First-principles data

monoclinic Be2GaF7 (P21) | PBE | ρ 2.77 g/cc | formation energy ΔE_cp relative to the most competing phases 11 meV atom⁻¹ | E_coh per atom 4.80 eV/atom
orthorhombic CsMgFeS3 (Cmcm) | r2SCAN+rVV10 | ρ 3.47 g/cc | formation energy ΔE_cp relative to the most competing phases 75 meV atom⁻¹ | E_coh per atom 4.01 eV/atom
InVWO7 (R3) | r²SCAN | ρ 4.00 g/cc | formation energy ΔE_cp relative to the most competing phases 43 meV atom⁻¹ | E_coh per atom 5.74 eV/atom
rhombohedral praseodymium aluminate | HSE06 | ρ 6.71 g/cc | formation energy ΔE_cp relative to the most competing phases -79 meV atom⁻¹
orthorhombic LiSbS2 (Pnma) | PBE | ρ 3.51 g/cc | formation energy ΔE_cp relative to the most competing phases -18 meV atom⁻¹ | E_coh per atom 3.30 eV/atom
tetragonal BaGa2Te4 (I422) | r2SCAN+rVV10 | ρ 5.37 g/cc | formation energy ΔE_cp relative to the most competing phases 7 meV atom⁻¹ | E_coh per atom 3.54 eV/atom
hexagonal LiNiSn (P63/mmc) | r²SCAN | ρ 6.74 g/cc | formation energy ΔE_cp relative to the most competing phases 22 meV atom⁻¹ | E_coh per atom 3.46 eV/atom | DOS at E_F 0.36 per eV per atom
triclinic KMn2F7 (P-1) | PBE | ρ 2.95 g/cc | formation energy ΔE_cp relative to the most competing phases 3 meV atom⁻¹ | E_coh per atom 4.24 eV/atom
monoclinic YPaBr8 (P2/c) | r2SCAN+rVV10 | ρ 4.56 g/cc | formation energy ΔE_cp relative to the most competing phases 1 meV atom⁻¹ | E_coh per atom 4.09 eV/atom
orthorhombic ZrPtGe (Pnma) | r²SCAN | ρ 11.60 g/cc | formation energy ΔE_cp relative to the most competing phases 58 meV atom⁻¹ | E_coh per atom 6.15 eV/atom | DOS at E_F 0.07 per eV per atom
monoclinic barium gadolinium fluoride (C2/c) | PBE | ρ 5.81 g/cc | E_coh per atom 5.63 eV/atom
trigonal silver hexathiohypodiphosphate (P-31m) | r2SCAN+D4 | ρ 4.23 g/cc | formation energy ΔE_cp relative to the most competing phases 76 meV atom⁻¹